First-principles data

Crystal & Space group & Case & Theory & ΔE$_{f}$ [eV per atom] & expt. \\
\hline
CuInSnSe$_{4}$ & I$\bar{4}$, no. 82 & - & r2SCAN+rVV10 & -0.48 & - \\
Mg31Ti8SnN32 & P1 & - & r2SCANh & -1.14 & - \\
LiInGeSe$_{4}$ & I$\bar{4}$, no. 82 & - & r2SCAN+rVV10 & -0.71 & - \\
Ir$_{2}$CuGa$_{3}$ & C2, no. 5 & - & DFT-r2SCAN & -0.35 & - \\
LaIrO$_{3}$ & Pnma, no. 62 & - & DFT-HSE06 & -2.13 & - \\
NaAl$_{2}$TaN$_{4}$ & R$\bar{3}$m, no. 166 & - & r2SCAN+rVV10 & -1.30 & - \\
MgPt2 & P-3m1 & - & r2SCAN+rVV10 & -0.50 & - \\
Hf$_{2}$N$_{2}$Po & Immm, no. 71 & - & r2SCANh & -1.55 & - \\
TiGe$_{53}$ & F$\bar{4}$3m, no. 216 & - & r2SCANh & 0.03 & - \\
Mn2VAl & Fm-3m & - & DFT-r2SCAN & -0.36 & - \\
ZrTa2SnC2 & R3m & - & DFT-PBEsol & -0.68 & - \\
CsTi$_{2}$W$_{9}$Si$_{22}$N$_{44}$ & Pm, no. 6 & - & DFT-r2SCAN & -1.13 & - \\
MgHg2CdGe2Si2P8 & P1 & - & DFT-r2SCAN & -0.20 & - \\
Mg$_{3}$C$_{4}$H$_{4}$I$_{6}$ & P$\bar{3}$, no. 147 & - & DFT-r2SCAN & -0.69 & - \\
Li$_{3}$K$_{28}$RbSi$_{32}$ & R$\bar{3}$ & no spin & r2SCAN+rVV10 & -0.14 & - \\
TiTc2 & I4/mmm & - & DFT-r2SCAN & -0.40 & - \\
EuHg$_{7}$Zn$_{8}$Se$_{8}$S$_{8}$ & R3m, no. 160 & - & r2SCAN+rVV10 & -0.63 & - \\
Cs$_{6}$TaO$_{4}$ & C222$_{1}$, no. 20 & - & r2SCAN+rVV10 & -1.72 & - \\
Cs$_{3}$Na$_{2}$GeAs$_{3}$ & C2/m, no. 12 & - & rev-vdW-DF2 & -0.49 & - \\
rhombohedral tetraaluminium tricarbide & R$\bar{3}$m, no. 166 & - & DFT-r2SCAN & -0.22 & formation enthalpy -215.8 kJ/mol (298 K) \\
Na$_{6}$BiNb$_{5}$F$_{36}$ & P1, no. 1 & - & optB86b-vdW & -3.02 & - \\
TaNb$_{2}$AuC$_{2}$S & R3m, no. 160 & - & DFT-r2SCAN & -0.65 & - \\
Ba4As2Se & Cc & - & DFT-r2SCAN & -1.67 & - \\
Ag$_{2}$PbP$_{2}$ & Cmcm, no. 63 & spin polarization neglected & DFT-r2SCAN & 0.06 & - \\